α-cristobalite SiO$_{2}$(101) surface with 4.9 single silanol groups per nm², O atom (in Cl3H2Hf2O3; bonded to H and Hf; accepting an H bond from O) of the adsorbed product of the step Hf-O-H* + HfCl4 → Hf-O-HfCl3* + HCl (earlier: HfCl4 binds at O-H and loses Cl as HCl, then H2O replaces the grafted group's Cl with OH, releasing HCl (three times)), θ = 0.61 nm⁻²; r2SCAN on r2SCAN+rVV10 geometries (remark: the product may have lower forms); Bader charge on O in the ground state: -1.30 e; net Bader charge of the core-ionized oxygen atom, core-hole charge included: -0.75 e; extra electrons in the adsorbate's Bader volumes with the core hole relative to the ground state (overestimate of charge transfer): 0.16